- an O vacancy with added N near the interface of amorphous HfO2 on amorphous InGa3Zn2O8, 6.3 Å into the amorphous InGa3Zn2O8 from interface 1: HISS (remark: one site in one model; shallow levels aren't counted) stable charge with the Fermi level at the VBM of amorphous InGa3Zn2O8 1 e, stable charge with the Fermi level at the CBM of amorphous InGa3Zn2O8 -1 e
- an O vacancy with added 2 H near the interface of amorphous Al2O3 on amorphous InGa3Zn2O8, 2.6 Å into the amorphous InGa3Zn2O8 from interface 1: TASK (remark: one site in one model; shallow levels aren't counted; the passivant doesn't stay bonded at the defect; includes a wider rearrangement of the stack; its depth differs with its charge) stable charge with the Fermi level at the VBM of amorphous InGa3Zn2O8 4 e, stable charge with the Fermi level at the CBM of amorphous InGa3Zn2O8 2 e